Simulation summary

compound & system & theory & remark & shortest bond length between an Pt atom of the adsorbate and an N atom of the surface [Å] & shortest bond length between an C atom of the adsorbate and an Ga atom of the surface [Å] & largest change in Pt-C bond length on adsorption [Å] & largest C-C bond length change upon adsorption [Å] & largest change in C-H bond length on adsorption [Å] \\
\hline
Pt(MeCp)Me3 adsorbed on bare GaN(10-10) & coverage 1.01 per nm², intact & r²SCAN+rVV10 & partly dissociated, with a bond stretched by over 18%; at best metastable, as a reacted form is lower in r2SCAN+rVV10 & 2.39 & 2.08 & 1.981 & 0.051 & 0.013 \\